{"formula": "CoCp(CO)2 adsorbed on Ir(111), with a quarter layer of O in fcc hollows (2×2)", "case": "coverage 0.98 per nm², intact", "xc": "r2SCAN+rVV10", "remark": "at best metastable, as a reacted form is lower in r2SCAN+rVV10; a bond of the surface opens", "largest change in Co-C bond length on adsorption [Å]": 0.222, "largest change in C-O bond length on adsorption [Å]": 0.026, "largest change in C-C bond length on adsorption [Å]": 0.018}